Computed values

[PET-OMat-S (machine-learned potential)] CaPdZnGa2 in I-4m2 (remark: without LO-TO splitting): highest zone-center phonon frequency = 204 cm-1
[DFT (r2SCAN)] V5Pd in Cmmm, on the lattice of Nb5Pd (remark: doubtful): mean distance to the nearest neighbour = 2.747 Å, mean distance from the V site to its first shell of neighbours = 2.993 Å
[optB88-vdW] CuTl3P2Te2 in P-4m2: calculated band gap = 0.00 eV
[r2SCAN+SOC] Zr6AuAg in Pm-3: formation energy = -0.21 eV/atom
[DFT (r2SCAN)] tungsten diarsenide in C2/m: volume = 17.0 Å³/atom
[DFT (r2SCAN)] PbAg2SiSTe3 in Cm: formation energy = -0.25 eV/atom
[GW (G0W0@HSE06)] zinc-blende Si0.5Ge0.5: calculated band gap = 1.28 eV; vs measured: Si0.5Ge0.5 (alloy, amorphous): optical gap = 1.43 eV (film, hydrogenated a-Si,Ge:H, about 50 at.% Ge, magnetron sputtered, Tauc plot)
[DFT (r2SCAN)] CsAgBr2 in P4/mmm (remark: doubtful: the cell and its end members may not have kept one structure): energy of mixing from AgBr and CsBr in the Fm-3m structure = 281.4 meV/atom
[HISS] In3N2P in P3m1: density of states within about 0.4 eV of the Fermi level = 0.037 states/eV per atom
[DFT-PBEsol] MgZn3S2Te2 in C2, [100] axis strained uniaxially by +0.8%: lowest optical phonon at the zone centre (negative if imaginary) = 63.99 cm⁻¹
[DFT-PBEsol] strontium hexafluorogermanate in R-3m: bulk modulus = 63 GPa
[AM05] CrPdNi4 in F-43m (remark: not the ground state; doubtful: it includes the strain energy of another functional's geometry): formation energy = 0.12 eV/atom
[SCAN+rVV10] AgHg2InSe4 in I-42m, -3% biaxial strain parallel to (001): energy relative to the unstrained cell = 6.685 meV/atom, mean in-plane stress, positive in tension = -1.272 GPa
[DFT (r2SCAN)] Pb2Cd2S3Te in Pm: hole mass (harmonic mean over directions) = 0.621 m_e
[r2SCAN50] AgAlTe2O8 in C2/m: volume = 13.5 Å³/atom
[BEEF-vdW] Sc2HfN in Immm: formation energy = -0.87 eV/atom
[DFT-PBEsol] Nb2WRuC4 in P3m1: lowest optical phonon at the zone centre (negative if imaginary) = 99.57 cm⁻¹, resistivity from phonons at 300 K (in the basal plane) = 24.12 μΩ cm, resistivity from phonons at 300 K (along c) = 159.7 μΩ cm, electron-phonon coupling constant λ = 0.437, electrons' mean free path at 300 K = 4.720 nm
[MACE-MPA-0 (machine-learned potential)] LuTaS4 in P2/c: formation energy = -1.28 eV/atom
[DFT-PBEsol] RbCd4P2Bi in R-3m: volume = 27.3 Å³/atom
[DFT-PBEsol] Sr2Pd in I4/mmm (remark: without LO-TO splitting): highest zone-center phonon frequency = 137 cm-1
[LDA+SOC] Zr2In in I4/mmm: density of states within about 0.2 eV of the Fermi level = 1.031 states/eV per atom, mean Fermi velocity = 3.319 10⁵ m/s
[DFT (r2SCAN)] Ag2In4Ni2BiSb3 in C2: volume = 22.1 Å³/atom
[mBJ] sodium gallate in I-42d, -2% biaxial strain parallel to (100): calculated band gap = 5.49 eV
[DFT (r2SCAN)] BeZn2O3 in Imm2: density = 5.249 g/cm³, mean distance to the nearest neighbour = 1.758 Å, lattice constant a = 2.985 Å, lattice constant b = 9.104 Å, lattice constant c = 4.372 Å, mean distance from the O site to its 4 nearest neighbours = 1.869 Å